Calculated properties

Compound, Functional, Interface separation energy [J/m2], d_min (film–substrate) [angstrom], Φ(Cu) − Φ(Hf) [eV]
Cu(100) [Fm-3m] on Hf(10-10) [P6₃/mmc], r2SCAN+rVV10, 3.68, 2.54, 0.671